When a neutral Ti-on-Mo antisite in WTiMo2S8 in Imm2 (24-atom cell) is calculated with GFN1-xTB (tight binding) (remark: doubtful: it relaxed to a cell whose proportions differ from the given one's by over 8%), the electronic density of states near the Fermi level (within about 0.4 eV) is 0.632 states/eV per atom.
We ran DFT (PBEsol) on a Si atom occupying an Al lattice site (SiAl) (4-fold site) in monoclinic MgInAlO$_{4}$ in Cm (on 1 of 4 sublattice sites) and found that its substitution energy E$_{sub}$ is 2.1 eV.